Computed values

mBEEF gives the LaZrAs(001) surface (space group P4/nmm, no. 129) (8.2 Å film) a calculated E_gap of 0.00 eV. hybrid DFT (HSE06) gives a (110) surface slab of HfTiMnRh (about 9 Å thick, with Cu for the outermost Mn) a calculated E_gap of 0.00 eV.